At the r2SCAN+rVV10 level, a surface Co atom (bonded to H and 9 Co; level with the adsorbate-free surface's top heavy atom; one of 2 alike) beside reacted SiH(NMe2)3 (split into C6H18N3Si (on Co) and H (on Co)) on bare Co(0001) (coverage 1.19 per nm²) (remark: other products may be lower) shows a d_Co-H of 1.77 Å, a smallest bonded Co–Co distance of 2.41 Å and a maximum bond distance r_max(Co–Co) of 2.47 Å.